Computed values

At the LAK on r²SCAN geometries level, an In atom (neighbours O at 2.09, 2.19, 2.22 and 2.29 Å; H at 1.74 Å; nearest metal Zn at 2.92 Å; 1.74 Å from the defect) at interstitial H (charge -1; as H on metal; nearest metals In at 1.7 Å, In at 2.4 Å, In at 3.1 Å, Zn at 3.3 Å and Zn at 3.6 Å) in amorphous indium gallium zinc oxide with an atomic ratio of In:Ga:Zn = 4:2:3 (remark: such values missed their lab check, which had only other elements; a learned potential made the glass; usually not the lowest form at this charge) shows a QCC C_Q for In-115 of -359 MHz and a quadrupole asymmetry parameter η of 0.42.
At the transition-state theory on HSE06-D3(BJ)//r²SCAN+rVV10 with a ωB97M-V cluster correction level, the etch step (*Si)2(*SiH)Si(NH2) + HF(g) + H2O(g) → (*Si)2SiF(NH2) + *SiH2 + H2O(g) (HF breaking the Si-Si dimer bond, with H2O as the proton's relay) on NH2/H-terminated Si(100)-(2×1) (one of each per dimer, all NH2 on one side of the row) (1.18 nm² slab model) (remark: r2SCAN+rVV10 missed its lab check on barriers) shows a log10 of the forward rate constant (s⁻¹) at 25 °C, starting from the adsorbed reactant of -22.6, a log10 of the forward rate constant (s⁻¹) at 250 °C, starting from the adsorbed reactant of -7.6 and a log10 of the forward rate constant (s⁻¹) at 600 °C, starting from the adsorbed reactant of 0.3.
At the HSE06 level, the Li_Zn–N_O complex in InGaZnO4 (P2/m) (Ga and Zn ordered in rows, charge -1, spin 1/2, on the O site with 2 Ga and 2 Zn at a mean 2.03 Å, about Cs symmetry, nucleus: Zn with 1 N at 1.96 Å and 3 O at 1.98 to 2.05 Å, 1.96 Å from the atom with the most spin) (remark: the isotropic part lacks core polarization) shows a ⁶⁷Zn HFC tensor eigenvalue of least magnitude of -25.4 MHz, a zinc-67 hyperfine interaction along the principal axis of intermediate coupling strength of -26.5 MHz and a ⁶⁷Zn A-tensor principal value (largest by magnitude) of -29.8 MHz.
At the harmonic transition-state theory on RPBE//rev-vdW-DF2 level, the reaction Mo(OH)Cl4* → MoOCl4* + H* on Mo/N-terminated β-Mo2N(001) shows a log10(k_1/s⁻¹), forward step, T = 200 °C of 1.8, a log10(k_1/s⁻¹), forward step, T = 300 °C of 3.8, a log10(k_1/s⁻¹), forward step, T = 400 °C of 5.2 and a log10(k_rev/s⁻¹) at 300 °C, per site at unit coverages of -1.0.
According to r²SCAN ΔSCF on r²SCAN+rVV10 geometries, an O atom (bonded to O and Si of the surface) of adsorbed atomic O on OH-terminated α-quartz SiO2(0001) with 9.7 OH nm⁻² as geminal silanols (θ = 0.70 nm⁻²) (remark: not checked against measurements; at best metastable, as a reacted form is lower; a bond of the surface opens; less sure, as electrons probably drifted into a level that the hole pulls down) has a ΔBE(O 1s) vs. gas-phase H2O (reference O bonded to 2 H) of -0.94 eV and a final-state relaxation contribution to the O 1s chemical shift from oxygen bonded to 2 hydrogen atoms in the free H2O molecule of -3.00 eV.
According to PBE0-D3(BJ)/SMD//B3LYP-D4, the aqueous-phase reaction of H3PO4, aided by H3O⁺, with the silicon nitride model compound Si(NH2)2F-NHSiH3 to break the Si–N bond (extra explicit H2O: 3, etchant: 1 mol/L, preassociated, mechanism: associative) (remark: this method missed its lab check; probably overstates the barrier, as another protonated group would leave first; ωB97M-V's Si-N barriers are far below those from measured etch rates) has an activation free energy at 25 °C (largest rise from the reactants or any earlier minimum) of 49.2 kJ/mol and a log10 of the per-bond transition state theory rate in s⁻¹ at 25 °C with 1 M preformed etchant complex of 4.2.
At the transition-state theory on r²SCAN+rVV10 level, the ligand transfer O* + SF4 → O-SF3* + F*, which hands F to a top W atom (originally bonded to 5 O) on m-WO3(001), clean surface (A = 1.08 nm² per surface cell) (remark: not checked against measurements; a higher saddle may lie on the way; a lower path may exist) shows a log10 of the pseudo-first-order rate constant in s⁻¹ per free site, from the gas at 1 Torr and 150 °C of -3.9, a log10 of the pseudo-first-order rate constant in s⁻¹ per free site, from the gas at 1 Torr and 250 °C of -3.1, a log10 of the pseudo-first-order rate constant in s⁻¹ per free site, from the gas at 1 Torr and 350 °C of -2.5, a base-10 logarithm of the forward rate constant in s⁻¹ at 150 °C, with the adsorbed state as the initial state of -3.2, a base-10 logarithm of the forward rate constant in s⁻¹ at 250 °C, with the adsorbed state as the initial state of -0.3 and a base-10 logarithm of the forward rate constant in s⁻¹ at 350 °C, with the adsorbed state as the initial state of 1.7.
At the PBEsol + Landauer transport level, Ni-site S in the Σ5 (210)/[001] symmetric tilt GB of NiAl with the CsCl structure (5.45 at/nm² of solute) (remark: the same calculation in r2SCAN missed its lab check on pure metals' clean boundaries; the solute changed the boundary's structure; may not be converged) shows a solute-induced increase in specific grain boundary resistance of 0.928 fΩ m², a resistance-area product of 1.71 fΩ m², an average reflection probability R of 63.6 % and an area-normalised Landauer conductance, G/A of 0.3718 ×10¹⁵ S/m².
At the r²SCAN+rVV10 level, the reaction H* + H* → H2(g) (recombinative desorption) at neighbouring atoms of two dimers in one row (Ge-H and Ge-H) on 2×1 H/Ge(001) surface with one Ga atom dimerized with the first atom (Ga not H-terminated, 2.56 nm² slab cell) (remark: this method missed its lab check on barriers) shows an activation energy of 1.63 eV and a reverse barrier height with respect to the products in their adsorbed state of 0.18 eV.
According to rev-vdW-DF2, the elementary step TiBr* → Ti* + Br* on C49-TiSi2(021) with Si termination (cell axes a < c < b) (remark: this method puts whole depositions too far uphill) has a reaction energy with each species adsorbed separately of 0.62 eV.
At the RPBE//r²SCAN+rVV10 level, the reaction EtSH → C2H5S* + H* (EtSH = ethanethiol) on Ru (0001), bare (slab cell with a surface area of 1.01 nm²) (remark: r2SCAN+rVV10 missed its lab check on barriers) shows an activation barrier from the adsorbed state of 0.16 eV and a transition-state energy referenced to the reactants at infinite separation of -0.54 eV.
At the r²SCAN+rVV10 level, the reaction OH* → O* + H* (decomposition of an adsorbed fragment; the group's H moves to a surface N atom that is three or more bonds from its site, and its O atom bonds to a surface Ga atom that is two bonds from its site) at two bonded surface atoms (Ga-OH and N-H) on otherwise clean GaN(11-20) (lateral cell size 1.14 nm²) (remark: not checked against measurements) shows a reaction energy of 1.26 eV.
According to PBEsol, rutile TiO2 with 1 Ti replaced by Bi and 1 by Ta in a supercell of 8 formula units (most stable configuration found, fully relaxed cell, monoclinic Cm, parent rutile axes with a ≤ b, monodomain, constant strain, T = 0 K) (remark: the same calculation in r2SCAN+rVV10 missed its lab check; the cell is polar, so this may be a frozen ferroelectric's response; undoped rutile TiO2 comes out much too soft) has a relative permittivity ε_r in the c direction from the D–E chord between ±1 MV/cm of 76.8, a ΔP_c at 1 MV/cm (E ∥ c, stiffer sense) of 6.42 μC/cm2, a U_stored (1 MV/cm, E ∥ c, stiffer polarity) of 3.16 J/cm³, an induced dipole moment per unit volume at 1 MV/cm along +c or −c, whichever is dielectrically softer of 7.00 μC/cm2 and an energy stored per unit volume at 1 MV/cm with the field along c in the more easily polarised sense of 3.55 J/cm³.
According to HSE06 on r²SCAN geometries, magnesium interstitial in methylated silica glass (SiCOH) with two methyls per three silicon atoms (charge q = +1, E_F − E_VBM = E_g/2, mean of the per-cell minimum-energy sites) (remark: not checked against measurements; the glass is a bond-switching model) has a solution energy relative to a free magnesium atom of -0.62 eV.
At the B2GP-PLYP-D3(BJ)//ωB97X-D3(BJ) level, the BCl(OH2) + Cl⁻ channel of DEA to gaseous BCl2(OH2) (remark: not checked against measurements; a ligand is only loosely held, with no true bond) shows a reaction threshold energy from thermochemistry at 0 K of 0.17 eV.
According to r²SCAN-D4//ωB97X-D3(BJ), the gas-phase dissociative electron attachment e⁻ + ReO(OH) → Re(OH) + O⁻ (remark: not checked against measurements) has a reaction threshold energy from thermochemistry at 0 K of 5.65 eV.
At the HSE06 ΔSCF on r²SCAN+rVV10 geometries level, a surface O atom (bonded to 2 H and 2 La; donating an H bond to O, donating an H bond to S; 0.1 Å above the adsorbate-free surface's top heavy atom) beside reacted EtSH (split into C2H5S (on La) and H (on O)) on hydroxylated (0001) slab of hexagonal La2O3 (OH coverage: 10.0 nm⁻²) (θ = 0.83 nm⁻²) (remark: its lab check passed, but had no case like this; one of several forms of this termination; the surface is metastable, as it has a lower form; the substrate's O line converged slowly; other products may be lower; a little less sure, as it converged slowly) shows an O 1s chemical shift referenced to the substrate's own O 1s line of 3.96 eV.
At the rev-vdW-DF2 level, Sc(C5H5)3 as a crystalline solid (molecular crystal, space group P212121, 4 formula units per primitive cell, hypothetical packing copied from the Yb analogue) shows a density of 1.423 g/cm3, a lattice constant along the shortest cell axis of 7.846 Å, a second-smallest lattice parameter, median(a, b, c) of 8.101 Å, a longest unit-cell edge of 17.641 Å and a lowest non-acoustic phonon frequency at the Gamma point of 35 cm^-1.
At the HSE06 level, an O vacancy with added 2 H near the interface of amorphous Al2O3 on amorphous InGaZn4O7 (5.2 Å into the amorphous Al2O3 from interface 1) (remark: one site in one model; this method missed its lab check) shows an A_iso(17O) of the atom with the highest spin population, q = +1 of -121.5 MHz.
At the ωB97X-D3(BJ) level, the gas-phase ligand-exchange TS for HfCl4 + SiH2Cl2 → HfHCl3 + SiHCl3 (2-step reaction in the singlet state, step 2) shows a d(Hf–Cl) for the bond broken by the reaction of 2.92 Å, a Mayer bond order for the hafnium–chlorine bond that undergoes cleavage in the reaction of 0.19, a d(Si–H) for the bond broken by the reaction of 3.24 Å, a Mayer bond order for the silicon–hydrogen bond that undergoes cleavage in the reaction of 0.00, a Hf-H bond distance (bond that forms during the reaction) of 1.84 Å and a Mayer bond order of the new Hf–H bond made by the reaction of 0.97.
According to HSE06, the Sn_As defect in cubic AlAs (Δμ_i = 0 for all elements, relative to the elemental phases) (remark: not checked against measurements) has a ΔH_f (E_F = E_VBM + E_g/2) of 2.68 eV, a most stable charge state with the Fermi level at midgap of -1 e, a ΔE_f(q = +1) with the Fermi energy at the VBM of 2.61 eV, a ΔE_f(q = 0) with the Fermi energy at the VBM of 2.90 eV and a ΔE_f(q = -1) with the Fermi energy at the VBM of 3.73 eV.
According to r2SCAN, the V_In defect in CuAu-I ordered InGaAs2 (spin-polarized, total moment 2 μB at charge state -1 and 1 μB at charge state -2) (remark: one charge would lose its carrier to a band; from an extrapolated curve; such values missed their lab check) has a lattice relaxation energy in charge state -1, starting from the relaxed structure of charge state -2 of 0.10 eV and a S_HR in charge state -1, from the geometry of charge state -2 of 8.8.
According to scalar-relativistic r²SCAN, an isolated pair of neutral Si and Zn atoms (lowest electronic state found) has an energy of the HOMO with the atoms 1.1 Å apart of -5.61 eV, an energy of the HOMO with the atoms 1.2 Å apart of -5.71 eV, an energy of the HOMO with the atoms 1.3 Å apart of -5.80 eV, an energy of the HOMO with the atoms 1.4 Å apart of -5.89 eV, an energy of the HOMO with the atoms 1.5 Å apart of -5.80 eV and an energy of the HOMO with the atoms 1.6 Å apart of -5.62 eV.
According to PBEsol, Co substituting for Cu at the Σ5 (310)[001] symmetric tilt grain boundary in θ-CuAl2 (one solute atom per 0.91 nm²) (remark: not checked against measurements) has an energy of the solute at its most stable segregation site minus that on a substitutional site in bulk CuAl2 of -0.09 eV.
At the rev-vdW-DF2 level, the reaction Ni(CH2CHCH2)(Cp)* → Ni(cyclo[CCHCHCHCH])(CH2CHCH2)* + H* on Ni-terminated δ-Ni2Si(100) (axes b < a < c) (remark: this method puts whole depositions too far uphill) shows a reaction energy with each species adsorbed separately of 0.17 eV.
According to transition-state theory on optB88-vdW//r²SCAN+rVV10, H2 adsorbed on a full inhibitor layer of benzenethiol (bound by PhSH + OH* → C6H5S* + H2O; 2.7 per nm²) on amorphous Al2O3 with 7.2×10¹⁴ OH/cm² (surface cell area 1.11 nm², p = 10 Pa) (remark: r2SCAN+rVV10 missed its lab check on layers' densities and losses; includes a surface proton's move; one patch of a glass that a learned potential made; the reference surface relaxed to a lower form; the slab has a lower form) has a base-10 logarithm of the equilibrium fractional coverage of the intact adsorbate at 250 °C, without reactions of -8.5.
According to LAK ΔSCF on r²SCAN geometries, a Zr atom (bonded to 7 O at 2.08 to 2.34 Å; 2.6 Å from the defect's centre; 2.9 Å into the monoclinic ZrO2(010) from the electrode's outer plane) at interstitial H (2.0 Å into the monoclinic ZrO2(010) from the electrode's outer plane) in a stack of m-ZrO2(010) with TiN(001) top and bottom electrodes and 5.5 additional O atoms per nm² (remark: atoms' shifts narrowly missed their lab check; one small model of the interface; without the defect, a final state screened by an electron from the metal, up to 1 eV under the poorly screened one; a final state screened by an electron from the metal, up to 1 eV under the poorly screened one) has a change in the same atom's Zr 3d binding energy on introducing the defect of 0.03 eV.
According to ωB97X-D3(BJ), an intermediate of the gas-phase ligand exchange Rh(cod)Cp + AlH3 → RhH(cod) + AlH2Cp (singlet, with both the old and the new bonds; cod: 1,5-cyclooctadiene) has an entropy change from the isolated reactants at 298 K and 1 bar of -152.6 J/(mol K), an additional inter-reactant Rh–Al bond distance of 2.60 Å, a Mayer bond order of the additional Rh–Al bond between the two reactants of 0.42 and a sum of Hirshfeld atomic charges Σq over the fragment from reactant 1 of 0.19 e.
At the r²SCAN-D4//ωB97X-D3(BJ) level, gaseous MoO(Me-amd)2 (name: bis(N,N'-dimethylacetamidinato)oxomolybdenum) (remark: not checked against measurements) shows a VIE of 5.54 eV and an adiabatic ionization energy of 5.40 eV.
At the r²SCAN+rVV10 level, the reaction Si-O + NH3 → Si-NH2 + H-O of one molecule with one Si-O bond in amorphous Si2N2O (at one 1.63 Å bond picked for a low transition state, with the attacked Si bonded to 3 O and 1 N, and the leaving O to 2 Si at an angle of 120° to the bond) (remark: this method missed its lab check on reaction energies; a learned potential made the glass; the attacked bond doesn't fully break) shows a Δ_rG at 25 °C and gas partial pressures of 1 bar each of 0.22 eV, a Δ_rG at 400 °C and gas partial pressures of 1 bar each of 0.86 eV and a Δ_rG at 900 °C and gas partial pressures of 1 bar each of 1.65 eV.
According to ωB97M-V//ωB97X-D3(BJ), the gas-phase ion-pair formation e⁻ + SiF2(NH2)2 → SiF2(NH2)⁺ + NH2⁻ + e⁻ (remark: not checked against measurements) has a reaction threshold energy from thermochemistry at 0 K of 11.86 eV.
At the r2SCAN level, TaN (P-6m2) (WC-type, uniaxial compression along [10-10], other stress components relaxed) shows a separation of the tantalum–nitrogen neighbours most extended by the load at 0% applied compressive strain of 2.226 Å, a separation of the tantalum–nitrogen neighbours most extended by the load at 0.8% applied compressive strain of 2.226 Å, a separation of the tantalum–nitrogen neighbours most extended by the load at 2% applied compressive strain of 2.226 Å, a separation of the tantalum–nitrogen neighbours most extended by the load at 4% applied compressive strain of 2.227 Å, a separation of the tantalum–nitrogen neighbours most extended by the load at 6% applied compressive strain of 2.228 Å and a separation of the tantalum–nitrogen neighbours most extended by the load at 8% applied compressive strain of 2.229 Å.